{"formula": "Fe2PS3", "sg": "Pm", "xc": "r2SCAN meta-GGA", "3d-projected electron count per Fe site in the occupied bands": 6.9, "centroid of the occupied Fe 3d PDOS (EF = 0) [eV]": -1.84, "3p-projected electron count per P site in the occupied bands": 3.4, "centroid of the occupied P 3p PDOS (EF = 0) [eV]": -4.02, "3p-projected electron count per S site in the occupied bands": 4.3, "centroid of the occupied S 3p PDOS (EF = 0) [eV]": -4.78}
{"formula": "Zr2NiSn", "sg": "P21/m", "xc": "r2SCAN meta-GGA", "4d-projected electron count per Zr site in the occupied bands": 3.1, "centroid of the occupied Zr 4d PDOS (EF = 0) [eV]": -1.82, "3d-projected electron count per Ni site in the occupied bands": 8.8, "centroid of the occupied Ni 3d PDOS (EF = 0) [eV]": -2.35, "5s-projected electron count per Sn site in the occupied bands": 1.4, "centroid of the occupied Sn 5s PDOS (EF = 0) [eV]": -7.88}
{"formula": "C10H12O14Y2", "sg": "P-1", "xc": "r2SCAN+rVV10", "4d-projected electron count per Y site in the occupied bands": 1.1, "yttrium 4d band centre (filled states only, valence band top at zero) [eV]": -3.78, "1s-projected electron count per H site in the occupied bands": 0.6, "hydrogen 1s band centre (filled states only, valence band top at zero) [eV]": -4.98, "2p-projected electron count per C site in the occupied bands": 2.3, "carbon 2p band centre (filled states only, valence band top at zero) [eV]": -4.90}
{"formula": "ZnGa2SeS3", "sg": "P1", "xc": "r2SCAN meta-GGA", "3d-projected electron count per Zn site in the occupied bands": 10, "zinc 3d band centre (filled states only, valence band top at zero) [eV]": -6.17, "4s-projected electron count per Ga site in the occupied bands": 1.0, "gallium 4s band centre (filled states only, valence band top at zero) [eV]": -7.41, "4p-projected electron count per Ga site in the occupied bands": 1.7, "4p-projected electron count per Se site in the occupied bands": 4.6}
{"formula": "Y8P3OSe4", "sg": "R-3m", "xc": "r2SCAN meta-GGA", "4p-projected electron count per Se site in the occupied bands": 4.7, "centroid of the occupied Se 4p PDOS (EF = 0) [eV]": -4.69}
{"formula": "Zr3PdPt2ZnIn2", "sg": "Amm2", "xc": "r2SCAN meta-GGA", "3d-projected electron count per Zn site in the occupied bands": 9.9, "centroid of the occupied Zn 3d PDOS (EF = 0) [eV]": -7.24, "5s-projected electron count per In site in the occupied bands": 1.1, "centroid of the occupied In 5s PDOS (EF = 0) [eV]": -6.28, "5p-projected electron count per In site in the occupied bands": 2.5, "centroid of the occupied In 5p PDOS (EF = 0) [eV]": -2.92}
{"formula": "Tl3La2AcTe6", "sg": "C2/m", "xc": "r2SCAN+rVV10", "6s-projected electron count per Tl site in the occupied bands": 1.9, "thallium 6s band centre (filled states only, valence band top at zero) [eV]": -4.84, "6p-projected electron count per Tl site in the occupied bands": 1.0, "5d-projected electron count per La site in the occupied bands": 1.8, "4f-projected electron count per La site in the occupied bands": 0.2, "lanthanum 4f band centre (filled states only, valence band top at zero) [eV]": -1.44}
{"formula": "AlAsS4", "sg": "P-42c", "xc": "r2SCAN+rVV10", "3p-projected electron count per Al site in the occupied bands": 1.6, "4s-projected electron count per As site in the occupied bands": 1.4, "arsenic 4s band centre (filled states only, valence band top at zero) [eV]": -12.43, "4p-projected electron count per As site in the occupied bands": 2.7, "3p-projected electron count per S site in the occupied bands": 4.5, "sulfur 3p band centre (filled states only, valence band top at zero) [eV]": -2.20}
{"formula": "MnPd4PtP", "sg": "P4/mmm", "xc": "r2SCAN meta-GGA", "3d-projected electron count per Mn site in the occupied bands": 5.4, "centroid of the occupied Mn 3d PDOS (EF = 0) [eV]": -2.92, "4d-projected electron count per Pd site in the occupied bands": 9.2, "centroid of the occupied Pd 4d PDOS (EF = 0) [eV]": -3.20, "5d-projected electron count per Pt site in the occupied bands": 9.2, "centroid of the occupied Pt 5d PDOS (EF = 0) [eV]": -2.82}
{"formula": "Nb2Ni3Ga", "sg": "Fmmm", "xc": "r2SCAN meta-GGA", "4p-projected electron count per Ga site in the occupied bands": 2.5, "centroid of the occupied Ga 4p PDOS (EF = 0) [eV]": -3.47}
{"formula": "MgFeF4", "sg": "C2/c", "xc": "r2SCAN+U", "3d-projected electron count per Fe site in the occupied bands": 6.1, "iron 3d band centre (filled states only, valence band top at zero) [eV]": -3.27, "2p-projected electron count per F site in the occupied bands": 5.8, "fluorine 2p band centre (filled states only, valence band top at zero) [eV]": -5.17}
{"formula": "MgTaZn2", "sg": "P4/mmm", "xc": "r2SCAN meta-GGA", "5d-projected electron count per Ta site in the occupied bands": 4.6, "centroid of the occupied Ta 5d PDOS (EF = 0) [eV]": -2.25, "3d-projected electron count per Zn site in the occupied bands": 9.9, "centroid of the occupied Zn 3d PDOS (EF = 0) [eV]": -7.73}
{"formula": "Pd6CuSb2", "sg": "C2/m", "xc": "r2SCAN meta-GGA", "4d-projected electron count per Pd site in the occupied bands": 9.4, "centroid of the occupied Pd 4d PDOS (EF = 0) [eV]": -3.06, "3d-projected electron count per Cu site in the occupied bands": 9.8, "centroid of the occupied Cu 3d PDOS (EF = 0) [eV]": -2.43, "5s-projected electron count per Sb site in the occupied bands": 1.5, "centroid of the occupied Sb 5s PDOS (EF = 0) [eV]": -10.45}
{"formula": "Tl3Bi3PaSe8", "sg": "R-3m", "xc": "r2SCAN+rVV10", "6s-projected electron count per Tl site in the occupied bands": 1.9, "thallium 6s band centre (filled states only, valence band top at zero) [eV]": -5.48, "6p-projected electron count per Tl site in the occupied bands": 1.0, "6s-projected electron count per Bi site in the occupied bands": 2.0, "bismuth 6s band centre (filled states only, valence band top at zero) [eV]": -11.23, "6p-projected electron count per Bi site in the occupied bands": 2.3}
{"formula": "MgGe4V2O12", "sg": "P1", "xc": "r2SCAN+U", "4s-projected electron count per Ge site in the occupied bands": 0.5, "germanium 4s band centre (filled states only, valence band top at zero) [eV]": -9.11, "4p-projected electron count per Ge site in the occupied bands": 1.0, "germanium 4p band centre (filled states only, valence band top at zero) [eV]": -5.98, "3d-projected electron count per V site in the occupied bands": 3.1, "vanadium 3d band centre (filled states only, valence band top at zero) [eV]": -2.18}
{"formula": "Rb2Sb4O11", "sg": "C2/m", "xc": "r2SCAN meta-GGA", "4p-projected electron count per Rb site in the occupied bands": 6.0, "rubidium 4p band centre (filled states only, valence band top at zero) [eV]": -8.43, "5s-projected electron count per Sb site in the occupied bands": 0.7, "antimony 5s band centre (filled states only, valence band top at zero) [eV]": -7.81, "5p-projected electron count per Sb site in the occupied bands": 1.1, "antimony 5p band centre (filled states only, valence band top at zero) [eV]": -4.26}